Simulation summary

| Crystal | System | Functional | Remark | Result |
|---|---|---|---|---|
| amorphous In-Ga mixed oxide with a molar In-to-Ga ratio of 1:1 | O atom (neighbours Ga at 1.83 Å (which has 3 O), In at 2.15 Å (5 O), In at 2.20 Å (6 O); 2.89 Å from the defect) at an O vacancy (charge +1; the missing O was bonded to 3 Ga; nearest metals Ga at 1.9 Å, Ga at 2.2 Å, Ga at 2.2 Å, Ga at 3.3 Å and In at 3.3 Å) | HSE06 on r2SCAN geometries | a learned potential made the glass; it may ionize in a larger cell; this form is never the stable one in HSE06 | s-projected atomic spin population (PAW sphere) 0.006 electrons; atomic p spin population (PAW sphere) 0.037 electrons |
| amorphous In-Ga mixed oxide with a molar In-to-Ga ratio of 1:2 | In atom (neighbours O at 2.03, 2.06, 2.08 and 2.14 Å; nearest metal Ga at 3.00 Å; 2.37 Å from the defect) at an O vacancy (charge +1; the missing O was bonded to 1 In and 2 Ga; nearest metals Ga at 1.5 Å, Ga at 1.9 Å, In at 2.4 Å, Ga at 3.5 Å and Ga at 3.5 Å) | HSE06 on r2SCAN geometries | a learned potential made the glass; this form is never the stable one in HSE06 | s-projected atomic spin population (PAW sphere) 0.005 electrons; atomic p spin population (PAW sphere) 0.006 electrons; spin-up minus spin-down d occupation in the atom's PAW sphere 0.004 electrons |
| amorphous In-Ga mixed oxide with a molar In-to-Ga ratio of 1:5 | In atom (neighbours O at 2.08, 2.10, 2.11, 2.23, 2.24 and 2.33 Å; nearest metal Ga at 2.96 Å; 3.99 Å from the defect) at an O vacancy holding one H (charge 0; as H on metal; the missing O was bonded to 3 Ga; nearest metals Ga at 1.6 Å, Ga at 1.9 Å, Ga at 2.3 Å, Ga at 3.4 Å and Ga at 3.6 Å) | LAK on r2SCAN geometries | a learned potential made the glass; this form is never the stable one in HSE06 | s-projected atomic spin population (PAW sphere) 0.001 electrons; atomic p spin population (PAW sphere) -0.001 electrons; spin-up minus spin-down d occupation in the atom's PAW sphere 0.000 electrons |
| amorphous InGaZnO4 with a low mass density of 5.53 g cm⁻³ | In atom (neighbours O at 2.10, 2.12, 2.13 and 2.15 Å; nearest metal Ga at 3.08 Å; 2.22 Å from the defect) at an O vacancy holding one H (charge 0; as H on metal; the missing O was bonded to 2 In and 1 Ga; nearest metals In at 1.9 Å, Ga at 2.0 Å, In at 2.2 Å, Zn at 3.9 Å and Zn at 3.9 Å) | r2SCAN | a learned potential made the glass; this form is never the stable one in HSE06 | s-projected atomic spin population (PAW sphere) 0.059 electrons; atomic p spin population (PAW sphere) 0.051 electrons; spin-up minus spin-down d occupation in the atom's PAW sphere 0.011 electrons |